Calculated properties

With DFT-HSE06, we obtain for rhombohedral CsBaLa3Sb2TeSeS (R3m) a volume of 36.8 Å³ per atom.